First-principles data

rev-vdW-DF2 run on reaction AlCpI2* → AlI2* + (Cp)* on Al/Rh-terminated RhAl(110) (remark: this method missed its lab check; the barrier may be far too high, as the path may not begin at the reactant's lowest pose; only an estimate, as no saddle converged) finished: transition-state energy referenced to the vapor-phase reactant = -2.84 eV
rev-vdW-DF2 run on reaction Ru(acac)2(CO)2* → Ru(acac)2(CO)* + CO* on Ru(10-15) precovered with 5.9 CO per nm², 1.69 nm² cell, acac: acetylacetonate (remark: this method missed its lab check on clean surfaces' barriers; any barrier to entering the layer is left out) finished: transition-state energy referenced to the vapor-phase reactant = -2.82 eV
r2SCAN+rVV10//rev-vdW-DF2 run on reaction Ti(N(CH3)2)3(Cp)* → Ti(N(CH3)2)2(Cp)* + N(CH3)2* on Si-terminated C54-TiSi2(111) precovered with 17.6 Ti per nm², 1.82 nm² surface supercell (remark: the same calculation in rev-vdW-DF2 missed its lab check on clean surfaces' barriers; the surface itself rearranges) finished: transition-state energy referenced to the vapor-phase reactant = -3.14 eV
r2SCAN+rVV10//rev-vdW-DF2 run on reaction ScCp3* → Sc(cyclo[CCHCHCHCH])Cp2* + H* on Al/Sc-terminated Al3Sc(111) precovered with 2.5 CH3CH(CH2)CH3 per nm², 2.03 nm² surface supercell (remark: the same calculation in rev-vdW-DF2 missed its lab check on clean surfaces' barriers; any barrier to entering the layer is left out) finished: transition-state energy referenced to the vapor-phase reactant = -0.98 eV
RPBE//rev-vdW-DF2 run on loss of one Cl atom from adsorbed MoOCl4 to the Mo(321) surface, leaving MoOCl3* and Cl*, at a CH3 precoverage of 7.2 per nm², 1.11 nm² surface supercell (remark: the saddle has no imaginary mode on a rigid slab; the layer rearranges into a higher form than its reference, and a lower one may exist; the search may have missed a lower arrangement of the layer; any barrier to entering the layer is left out) finished: transition-state energy referenced to the vapor-phase reactant = 0.51 eV
rev-vdW-DF2 run on SiBr2Cl2* → SiBr2Cl* + Cl* on the Sc/Si-terminated ScSi(010) surface (lattice constants c < a < b) (remark: this method missed its lab check; it probably has a faster way to split; only an estimate, as no saddle converged; a reactant or product has no intact minimum) finished: transition-state energy referenced to the vapor-phase reactant = -0.51 eV
rev-vdW-DF2 run on reaction Rh(MeCp)(chd)* → Rh(MeCp)* + chd* on Rh(111) precovered with 10.2 H per nm², 1.57 nm² cell, chd: 1,3-cyclohexadiene (remark: this method missed its lab check on clean surfaces' barriers; any barrier to entering the layer is left out; the saddle is mainly another motion than the bond's breaking) finished: transition-state energy referenced to the vapor-phase reactant = 0.18 eV
rev-vdW-DF2 run on the reaction Mo(C6H6)2* → Mo(C6H6)* + C6H6* on Si-terminated tetragonal MoSi2(112) precovered with 1.2 C6H6 per nm², 1.65 nm² cell (remark: this method missed its lab check on clean surfaces' barriers; the path may rise further; any barrier to entering the layer is left out; only an estimate, as no saddle converged) finished: transition-state energy referenced to the vapor-phase reactant = -0.99 eV